Computed values

trigonal CCrHfN (space group P3m1, no. 156) | OFR2 (remark: not the ground state) | density of states within about 0.2 eV of the Fermi level 0.291 states/eV per atom | spin polarisation near the Fermi level 6.09 % | largest spin moment on one atom 2.378 μB
rhombohedral Ta2Fe3Co intermetallic (space group R-3m, no. 166), magnetic ordering: UUD | MVS | theoretical band gap 0.0 eV
triclinic C16H8F6O6S2 (space group P-1, no. 2), under an applied pressure of 0.5 GPa | HSE06+D3 (remark: doubtful) | mean electron effective mass 2.86 m_e
trigonal GaGeS3 (space group P-31m, no. 162) | r2SCAN+D3(BJ) | density 3.862 g/cm³ | mean distance to the nearest neighbour 2.277 Å | lattice constant a 6.064 Å | lattice constant c 6.442 Å | mean distance from the Ga site to its 6 nearest neighbours 2.504 Å
monoclinic Mn6ZnSn intermetallic (space group Pm, no. 6), under an applied pressure of 2 GPa | HSE06 (remark: doubtful: the cells may be in different spin or electronic states, so their differences needn't come from the stated change) | net magnetic moment 0.1 μB/atom
cubic Sc6In2N (scandium indium nitride) (space group Fm-3m, no. 225), biaxial ε∥ = -1.5%, (111) plane | PBEsol | volume 19 Å³/atom
CaNiSb2 (space group P4/nmm) | r²SCAN | formation energy -0.6 eV/atom
CaCoSb2 (space group P4/nmm), at 6 GPa | PBEsol+DMFT | largest lasting moment of a d shell in the paramagnet 0.373 μB | largest instantaneous moment of a d shell 1.381 μB | mass enhancement of the quasiparticles 1.534